{"formula": "a-InGaZnO4 cooled at a rate of 270 × 10¹² K/s", "case": "Ga atom (bonded to 4 O; 2.63 Å from the defect) at interstitial H (charge +1; as a hydroxyl; nearest metals Zn at 2.4 Å, Zn at 2.5 Å, Ga at 2.6 Å, In at 2.8 Å and Zn at 2.8 Å)", "xc": "r²SCAN", "remark": "such values missed their lab check; a learned potential made the glass; includes a lasting rearrangement of the glass", "⁷¹Ga C_Q [MHz]": -12.8, "EFG asymmetry parameter η": 0.54}